At the r2SCAN meta-GGA level, the (11-20) surface of NaCd4As3 in R-3m (8.9 Å film) shows an electron affinity of 4.22 eV. At the N12 level, a sheet of GeP shows an electron affinity of 4.23 eV. According to HSE12s, tetragonal double perovskite Sr2ZnWO6(100) surface (8.3 Å thin film) has an electron affinity of 2.66 eV. At the rev-vdW-DF2 level, a sheet of InGa3Se3S in Pm (1 layer) shows an electron affinity of 4.40 eV.